{"formula": "CoCrP", "sg": "Pnma", "case": "(001) surface, 13.1 Å film", "xc": "PET-OMat-S (machine-learned potential)", "surface energy [J/m²]": 2.24}
{"formula": "Rh3LaB2", "sg": "P6/mmm", "xc": "GGA-PBEsol", "density of states within about 0.4 eV of the Fermi level [states/eV per atom]": 0.456}